Crystal, Space group, Case, Theory, Interstitial oxygen binding energy [eV], Volume change on inserting one O atom [Å^3], net cell magnetic moment change ΔM for one added O atom [μ_B]
Ag3Al2Rb, Cmcm, interstitial O (O_i), r²SCAN, 3.42, 9.5, 0.00